First-principles data

Within PBE0-D3(BJ)//ωB97X-D3(BJ), the gas-phase ion-pair dissociation e⁻ + Si(SiH$_3$)Cl$_3$ → Si(SiH$_3$)Cl$_2$⁺ + Cl⁻ + e⁻ (remark: not checked against measurements) is found to have a thermochemical threshold energy at 0 K of 8.32 eV. Within CCSD(T)//ωB97X-D3(BJ), the gas-phase ion-pair formation e⁻ + HMe-amd → CH3NCCH3⁺ + NHMe⁻ + e⁻ (parent molecule: N,N'-dimethylacetamidine) (remark: not checked against measurements) is found to have a thermochemical threshold energy at 0 K of 9.03 eV. Within r2SCAN-D4//ωB97X-D3(BJ), the gas-phase dissociative ionization e⁻ + Mo(NtBu)2F2 → Mo(NtBu)F2⁺ + NtBu + 2 e⁻ (remark: not checked against measurements; the double hybrid and the other functionals disagree) is found to have a thermochemical threshold energy at 0 K of 12.25 eV. Within ωB97M-V//ωB97X-D3(BJ), the gas-phase ion-pair formation e⁻ + n-C3F7OCH3 → C2F5⁻ + CH3OCF2⁺ + e⁻ (parent molecule: heptafluoropropyl methyl ether) (remark: not checked against measurements) is found to have a thermochemical threshold energy at 0 K of 9.15 eV. Within PBE0-D3(BJ)//ωB97X-D3(BJ), dissociative electron capture by ReO to give Re + O⁻ in the gas phase (remark: not checked against measurements; a ground state's spin is unsure; lacks the spin-orbit correction) is found to have a thermochemical threshold energy at 0 K of 3.60 eV. the gas-phase dissociative electron attachment e⁻ + Htfac → CH3C(O)CHC(CF2)OH⁻ + F (parent molecule: trifluoroacetylacetone (enol)) was studied in r2SCAN-D4//ωB97X-D3(BJ) (remark: not checked against measurements), where its thermochemical threshold energy at 0 K equals 2.84 eV. the gas-phase ion-pair formation e⁻ + SO2I2 → SOI2⁺ (rearranged) + O⁻ + e⁻ was studied in CCSD(T)//ωB97X-D3(BJ) (remark: not checked against measurements), where its thermochemical threshold energy at 0 K equals 11.81 eV. Within ωB97M-V//ωB97X-D3(BJ), the gas-phase ion-pair formation e⁻ + Si(OH)(OtBu)2 → Si(OH)(OtBu)⁺ + OtBu⁻ + e⁻ (remark: not checked against measurements) is found to have a thermochemical threshold energy at 0 K of 9.44 eV. Within CCSD(T)//ωB97X-D3(BJ), the reaction SnH$_2$(OH)(g) + e⁻ → SnH$_2$⁻(g) + OH(g) (remark: not checked against measurements) is found to have a thermochemical threshold energy at 0 K of 1.56 eV. the gas-phase dissociative electron attachment e⁻ + Li(Me-amd) → Li + Me-amd⁻ (Me-amd: N,N'-dimethylacetamidinato) was studied in ωB97M-V//ωB97X-D3(BJ) (remark: not checked against measurements), where its thermochemical threshold energy at 0 K equals 2.11 eV. Within ωB97M-V//ωB97X-D3(BJ), the gas-phase ion-pair formation e⁻ + TeH(vinyl) → Te(vinyl)⁺ + H⁻ + e⁻ (remark: not checked against measurements) is found to have a thermochemical threshold energy at 0 K of 10.13 eV. Within PBE0-D3(BJ)//ωB97X-D3(BJ), the gas-phase ion-pair formation e⁻ + CHF2CN → CF2CN⁺ + H⁻ + e⁻ (parent molecule: difluoroacetonitrile) (remark: not checked against measurements) is found to have a thermochemical threshold energy at 0 K of 12.85 eV.